Calculated properties

1. a free-standing (100) film of 6 cation layers cut from polar orthorhombic (Pca21) ZrO2, polar axis c, in-plane lattice relaxed, with areas as cut, bare: HSE06 on r2SCAN+rVV10 geometries (remark: not checked against measurements) energy of the parent bulk crystal relative to the bulk monoclinic (P21/c) phase 62.7 meV per cation
2. freestanding Hf₀.₅Zr₀.₅O₂ membrane with (011) faces and 8 cation layers, derived from the polar oIII polymorph (Pca2_1), polar axis along c, alternating Hf and Zr planes, 3 H₂O adsorbed per 37 Å² surface cell on each side: one-shot HSE06 on r2SCAN+rVV10 orbitals and geometries (remark: not checked against measurements) energy of the parent bulk crystal relative to the bulk monoclinic (P21/c) phase 66.1 meV per cation
3. free-standing HfO₂ slab (parent phase: tetragonal P42/nmc, orientation: (110), cation layers: 6), indexed with a = 3.6 Å, b = 3.6 Å, c = 5.2 Å, coverage of 2 H₂O per 26 Å² on each surface: LDA on r2SCAN+rVV10 geometries (remark: not checked against measurements) energy of the parent bulk crystal relative to the bulk monoclinic (P21/c) phase 114.6 meV per cation